With r2SCAN, we obtain for B in Si(001) under −4% strain exposed to I at Δμ_I = −0.76 eV a clearing potential of -0.970 eV, a mean surface stress of -0.669 N/m, a distance to a phase boundary of 0.076 eV and a segregation energy of -0.0667 eV.